{"formula": "In4AlP3As2", "sg": "R3m", "xc": "DFT-PBE", "lowest ω_opt(Γ) (< 0 if imaginary) [cm^-1]": 35.52}
{"formula": "galena (PbS)", "case": "(001) surface plane, 11.8 Å film", "xc": "DFT-PBEsol", "ionisation energy [eV]": 4.44, "observed": "PbS (Fm-3m): ionisation energy = 5 eV (photoemission threshold)"}